Simulation summary

According to HISS, the (100) surface of Ga2BN2P (Imm2) (6.4 Å film) has an ionisation energy of 6.30 eV.

According to LDA, the (010) surface of BeHg5Te6 (Cm) (20.2 Å film) has an ionisation energy of 5.02 eV.

At the HSE06+D3 level, an isolated sheet of LaFI2 (P63/mmc, No. 194) (4-layer stack) shows an ionisation energy of 7.13 eV.

According to r2SCAN, the (010) YAsS surface (Pnma, No. 62) (thickness t = 3.8 Å) has an ionisation energy of 5.32 eV.